Computed values

Crystal; Symmetry; Method; Static dielectric constant
triclinic Bi4 O7; P-1; HSE06; 36.8